Calculated properties

formula; system; method; remark; minimum energy thermochemically required for the reaction at 0 K [eV]
gas-phase DEA reaction CoCl(CO)3 + e⁻ → Co(CO)3 + Cl⁻; -; CCSD(T)//ωB97X-D3(BJ); "not checked against measurements; some of this molecule's thresholds have a large triples correction; a ground state's spin is unsure; spin-contaminated"; -0.03
gas-phase dissociative electron attachment e⁻ + AsH(OiPr)2 → As(OiPr)2⁻ + H; -; r2SCAN-D4//ωB97X-D3(BJ); not checked against measurements; 1.88
gas-phase dissociative ionization e⁻ + Se(OH)(OtBu) → Se(OH)⁺ + OtBu + 2 e⁻; -; B2GP-PLYP-D3(BJ)//ωB97X-D3(BJ); not checked against measurements; 11.61
gas-phase dissociative electron attachment e⁻ + AcOnBu → CH3C(O)OCH2 + nPr⁻; parent molecule: butyl acetate; CCSD(T)//ωB97X-D3(BJ); "not checked against measurements; a structure keeps a stray imaginary mode"; 3.81
gas-phase dissociative ionization e⁻ + Ga(SMe)3 → Ga(SMe)2 + SMe⁺ (rearranged) + 2 e⁻; -; B2GP-PLYP-D3(BJ)//ωB97X-D3(BJ); not checked against measurements; 11.26
gas-phase dissociative ionization e⁻ + SiEt(NMe2)3 → SiEt(NMe2)2 + NMe2⁺ (rearranged) + 2 e⁻; -; ωB97M-V//ωB97X-D3(BJ); not checked against measurements; 10.00
the gas-phase dissociative ionization e⁻ + Sc(iPr)Cl2 → Sc(iPr)Cl⁺ + Cl + 2 e⁻; -; r2SCAN-D4//ωB97X-D3(BJ); not checked against measurements; 11.13
gas-phase dissociative ionization e⁻ + MnCp(CO)2(NCMe) → MnCp(CO)(NCMe)⁺ + CO + 2 e⁻; NCMe: acetonitrile; PBE0-D3(BJ)//ωB97X-D3(BJ); "not checked against measurements; a ground state's spin is unsure"; 6.91
electron-impact ion-pair formation from gas-phase CuCl(PF3) producing CuCl⁻ and PF3⁺; -; CCSD(T)//ωB97X-D3(BJ); not checked against measurements; 11.75
gas-phase dissociative electron attachment e⁻ + Bi(NMe2)3 → Bi(NMe2)2⁻ + NMe2; -; CCSD(T)//ωB97X-D3(BJ); not checked against measurements; 0.65
the gas-phase dissociative ionization e⁻ + Te(SMe)2 → Te(SMe) + SMe⁺ (rearranged) + 2 e⁻; -; B2GP-PLYP-D3(BJ)//ωB97X-D3(BJ); not checked against measurements; 10.01
the gas-phase dissociative electron attachment e⁻ + LaCp2H → LaCp2 + H⁻; -; ωB97M-V//ωB97X-D3(BJ); not checked against measurements; 2.26
gas-phase ion-pair formation e⁻ + ScCl2(OiPr) → ScCl2⁻ + OiPr⁺ (rearranged) + e⁻; -; CCSD(T)//ωB97X-D3(BJ); "not checked against measurements; spin-contaminated"; 9.53
gas-phase dissociative electron attachment e⁻ + GaCpCl2 → GaCl2 + Cp⁻; -; CCSD(T)//ωB97X-D3(BJ); not checked against measurements; 0.91
the gas-phase dissociative electron attachment e⁻ + BCl2(hfac) → BCl(hfac)⁻ + Cl; hfac: hexafluoroacetylacetonato; B2GP-PLYP-D3(BJ)//ωB97X-D3(BJ); not checked against measurements; 0.44
gas-phase dissociative ionization e⁻ + AsMe2(OtBu) → AsMe2 + OtBu⁺ (rearranged) + 2 e⁻; -; CCSD(T)//ωB97X-D3(BJ); not checked against measurements; 9.16
gas-phase dissociative ionization e⁻ + Hf(NMe2)3(SMe) → Hf(NMe2)2(SMe) + NMe2⁺ (rearranged) + 2 e⁻; -; r2SCAN-D4//ωB97X-D3(BJ); not checked against measurements; 9.93
the gas-phase dissociative electron attachment e⁻ + LaH(NMe2)2 → La(NMe2)2⁻ + H; -; ωB97M-V//ωB97X-D3(BJ); not checked against measurements; 2.41
Nb(CF3)Cl3 + Cl⁺ + 2e⁻ channel in the electron ionization of gas-phase Nb(CF3)Cl4; -; B2GP-PLYP-D3(BJ)//ωB97X-D3(BJ); not checked against measurements; 16.11
gas-phase dissociative ionization e⁻ + GaMe3(py) → GaMe3 + pyridine⁺ + 2 e⁻; py: pyridine; r2SCAN-D4//ωB97X-D3(BJ); not checked against measurements; 9.63
gas-phase dissociative ionization e⁻ + ScCp2H → ScCp2 + H⁺ + 2 e⁻; -; r2SCAN-D4//ωB97X-D3(BJ); not checked against measurements; 16.42
the gas-phase dissociative ionization e⁻ + YCp2(SiH3) → YCp(SiH3)⁺ + Cp + 2 e⁻; -; PBE0-D3(BJ)//ωB97X-D3(BJ); not checked against measurements; 10.10
gas-phase dissociative electron attachment e⁻ + ScCl3(NHMe2) → ScCl2(NHMe2)⁻ + Cl; -; CCSD(T)//ωB97X-D3(BJ); "not checked against measurements; a ground state's spin is unsure"; 5.21
gas-phase dissociative electron attachment e⁻ + BCl2(dmae) → BCl2⁻ + dmae; dmae: 2-dimethylaminoethoxo; CCSD(T)//ωB97X-D3(BJ); not checked against measurements; 5.08